{"compound": "O₂PbSr", "space_group": "No. 15", "method": "a fit to the RPA's screening (on r2SCAN's bands)", "inverse screening length [Å⁻¹]": 1.30}
{"compound": "La₃Ni₆Zn₅", "space_group": "No. 71", "method": "DFT (r2SCAN)", "calculated bandgap energy [eV]": 0.0}
{"compound": "IrO₄Ta", "space_group": "No. 109", "method": "r2SCAN+rVV10", "shear modulus G [GPa]": 82, "modulus of elasticity [GPa]": 225}
{"compound": "Al₃FeSi₂Y₃", "space_group": "No. 189", "method": "DFT (r2SCAN)", "γ (most stable face and termination) [J m⁻²]": 1.25}
{"compound": "O₄SnZr", "space_group": "No. 65", "method": "derived from HSE06, and from the study of self-trapping (r2SCAN, with the carrier's self-interaction removed), with any spin-orbit correction", "calculated conduction band minimum relative to the small hole polaron level, with any spin-orbit correction to Eg [eV]": 2.52}
{"compound": "BaGeO₉Si₃", "space_group": "No. 188", "system": "(112̄0) surface", "method": "r2SCAN+rVV10", "EA (semi-local DFT) [eV]": 3.69, "ionisation energy I at the semilocal level [eV]": 8.49}
{"compound": "YZr3N4", "space_group": "R-3m", "system": "neutral N vacancy, N-rich", "method": "DFT (r2SCAN)", "formation enthalpy [eV]": 3.6}
{"compound": "BaO₁₆Ta₆", "space_group": "No. 38", "system": "neutral vacant O site (VO)", "method": "DFT (r2SCAN)", "vacancy-induced change in total magnetic moment [μ_B]": 0.00}